{"compound": "amorphous Si3N4 with 4.3 NH2 and 4.3 NH per nm²", "system": "reaction N-H* + HfCp2Cl2 → N-Hf(C5H5)2Cl* + HCl (HfCp2Cl2 = dichlorobis(cyclopentadienyl)hafnium), 1.16 nm² cell, gas at 10 Pa", "method": "transition-state theory on r2SCAN+rVV10", "remark": "this method missed its lab check on sticking probabilities; its edge-sharing tetrahedra may be unusually reactive; one patch of a glass that a learned potential made; the adsorbed and transition states count from slightly different forms of the surface; the slab has a lower form", "Arrhenius activation energy of the reaction from the adsorbed state (250 °C) [eV]": 0.87, "log10 of the prefactor of the reaction from the adsorbed state in s⁻¹ (250 °C)": 11.5, "log10 of the rate constant of the reaction from the adsorbed state in s⁻¹ (250 °C)": 3.1}
{"compound": "methylated a-SiO2 representing SiOCH, with surface densities of 2.8 nm⁻² for Si-CH3 and 1.4 nm⁻² for OH", "system": "reaction Ru(dmbd)(CO)3 → Ru(dmbd)(CO)2* + CO (Ru(dmbd)(CO)3 = tricarbonyl(2,3-dimethylbutadiene)ruthenium), lateral cell area 1.45 nm², under 10 Pa of gas", "method": "transition-state theory on optB88-vdW//r2SCAN+rVV10", "remark": "r2SCAN+rVV10 missed its lab check on sticking probabilities; one patch of a glass that a learned potential made; the slab may have a lower form", "Arrhenius activation energy of the reaction from the adsorbed state (250 °C) [eV]": 1.55, "log10 of the rate constant of the reaction from the adsorbed state in s⁻¹ (250 °C)": -1.8, "log10 of the reverse rate constant in s⁻¹ (250 °C)": 9.5, "log10 of the reaction probability per collision (250 °C)": -12.9}